K2PdS2 (Cmc21, no. 36) | MACE-MPA-0 (machine-learned potential) | volume 25.7 Å³/atom
ordered W0.5Mo0.5Pt (Cmmm, no. 65) | r2SCAN | volume 15.3 Å³/atom
ZrSnSe2S2 (P-4, no. 81), ε_biax = +0.8% in the (110) plane | r2SCAN | volume 31.6 Å³/atom
C9H11NS3 (P1, no. 1) | rVV10 | volume 11.2 Å³/atom